Calculated properties

Crystal	Symmetry	Case	Method	Result	measured
Pt$_3$Cu$_4$	R3m	under biaxial strain of -1% in the (0001) plane	MEAM (force field)	energy relative to the unstrained cell 2.592 meV/atom; mean in-plane stress, positive in tension -3.151 GPa	-
As<sub>2</sub>Br<sub>2</sub>MoW	P3m1, No. 156	under biaxial strain of -1% in the (0001) plane	GW (G₀W₀@PBEsol)	theoretical smallest direct gap 1.247 eV	-
Hf$_2$TaNbCr$_8$	P$\bar{4}$m2	-	MACE-MPA-0 (machine-learned potential)	volume 15 Å³ per atom	-
ordered YAs$_{0.5}$Sb$_{0.5}$	P3m1	P = 1.5 GPa	DFT-PBEsol	volume 26 Å³ per atom	-
FeCoC	P2/m	moments aligned in the same direction	hybrid DFT (HSE06)	largest spin moment on one atom 2.593 μB	-
Ti$_6$NbAl$_5$	Cmmm	-	DFT (r2SCAN)	density 4.375 g/cm³; mean distance to the nearest neighbour 2.720 Å; lattice constant a 4.522 Å; lattice constant b 13.63 Å; lattice constant c 6.342 Å; mean distance from the Nb site to its 14 nearest neighbours 2.926 Å	-
Ta$_3$Cu$_2$	I4/mmm	-	DFT-PBEsol	volume 15 Å³ per atom	-
ScMn2Al5	I4/mmm	+0.8% biaxial strain in the (001) plane	PET-OMat-S (machine-learned potential)	volume 15 Å³ per atom	-
AuInGeSe$_2$S$_2$	C2	+1.6% strain applied along the [100] axis	DFT-PBEsol	volume 24 Å³ per atom	-
Sn$_7$SSe$_4$Te$_2$	R$\bar{3}$m	-	DFT (r2SCAN)	energy of formation -0.4 eV per atom	-
T-phase BiFeO$_3$	-	-	rev-vdW-DF2	net moment 0.0 μB per atom	BiFeO3 (perovskite): saturation moment per atom = 0.01 μB (in a saturating field, 5 K, weak ferromagnetism of canted antiferromagnet, epitaxial film, SQUID magnetometry)
Pt$_4$Cu$_2$InGa	P4/mmm	-	DFT-PBEsol	energy of formation -0.4 eV per atom	-
ordered Ga$_{0.5}$Al$_{0.5}$As	Cm	-	DFT (r2SCAN)	mean distance from the As site to its 4 nearest neighbours 2.457 Å	-
Hf$_5$ZrZn$_2$O$_2$	Amm2	P = 16 GPa	DFT (r2SCAN)	longest distance from Zr to its first shell of neighbours 2.224 Å; change in volume -8.177 %	-
Co$_2$IrNi$_3$Ga$_2$	P$\bar{4}$m2	-	DFT (LDA)	energy of formation -0.2 eV per atom	-
ordered MnIn$_{0.5}$Ga$_{0.5}$	P4/mmm	-	PBEsol+SOC	net moment 1.3 μB per atom	-